Computed values

Au2Pb (Fd-3m), +3.6% biaxial strain in the (110) plane, other dimensions held by DFT-r2SCAN -> average nearest-neighbour interatomic distance 3.042 angstrom, minimum distance from Au to its nearest neighbors 2.845 angstrom, first-shell Au bond distance (max.) 2.947 angstrom
LaYGa2O6 (#121), in the unit cell of LaYAl2O6 by DFT-PBEsol -> average nearest-neighbour interatomic distance 1.990 angstrom, avg. NN distance at the Ga site (6 neighbors) 1.908 angstrom
Ba2FeNbO6 (#38), -1.5% (001) biaxial strain, out-of-plane dimension fixed by DFT-PBE -> average nearest-neighbour interatomic distance 2.149 angstrom, minimum distance from Fe to its nearest neighbors 2.007 angstrom, first-shell Fe bond distance (max.) 2.206 angstrom
Te3O5Se4 (#38), in the unit cell of W3O5Se4 by rev-vdW-DF2 -> average nearest-neighbour interatomic distance 2.078 angstrom, mean first-shell distance ⟨R⟩ for the Te site 1.973 angstrom
CdI2-type PtSe2, +2% (0001) biaxial strain, out-of-plane dimension fixed by PBE+D3(BJ) -> average nearest-neighbour interatomic distance 2.548 angstrom, minimum distance from Pt to its nearest neighbors 2.548 angstrom, first-shell Pt bond distance (max.) 2.548 angstrom
ordered Cd0.75Zn0.25S (#215), +4.5% shear, axes [001] and [110] by DFT-PBEsol -> average nearest-neighbour interatomic distance 2.404 angstrom, minimum distance from S to its nearest neighbors 2.329 angstrom, first-shell S bond distance (max.) 2.524 angstrom
ZrSi (#65), in the unit cell of TiSi by DFT-PBE -> average nearest-neighbour interatomic distance 2.633 angstrom, avg. NN distance at the Zr site (12 neighbors) 2.754 angstrom
MnCoNiAl (#99), +2.25% shear, axes [110] and [001] by DFT-PBEsol -> average nearest-neighbour interatomic distance 2.436 angstrom, minimum distance from Mn to its nearest neighbors 2.423 angstrom, first-shell Mn bond distance (max.) 2.887 angstrom
W3GeSi5 (Imm2), +1.5% shear strain between [100] and [001] by DFT-PBE -> average nearest-neighbour interatomic distance 2.602 angstrom, minimum distance from Ge to its nearest neighbors 2.652 angstrom, first-shell Ge bond distance (max.) 2.706 angstrom
Lu2ScAlO6 (#148), +1.5% shear, axes [1-100] and [0001] by DFT-PBEsol -> average nearest-neighbour interatomic distance 1.978 angstrom, minimum distance from O to its nearest neighbors 1.898 angstrom, first-shell O bond distance (max.) 2.399 angstrom
TiPtSi (#62), in the unit cell of TiCoSi by DFT-PBEsol -> average nearest-neighbour interatomic distance 2.316 angstrom, avg. NN distance at the Pt site (4 neighbors) 2.320 angstrom
In3SbP2 (I-4m2), -1.5% biaxial strain in the (110) plane, other dimensions held by DFT-PBE -> average nearest-neighbour interatomic distance 2.624 angstrom, minimum distance from P to its nearest neighbors 2.591 angstrom, first-shell P bond distance (max.) 2.594 angstrom